{"formula": "Mg at the Σ7 (0001) twist grain boundary in hcp Ru", "case": "substituting for Ru, 0.75 solute atoms per nm²", "xc": "r²SCAN", "nearest-neighbor Mg-Ru distance (shortest) [Å]": 2.60, "q_Bader(Mg solute) [e]": 1.59, "normal expansion relative to the clean grain boundary [Å]": 0.01}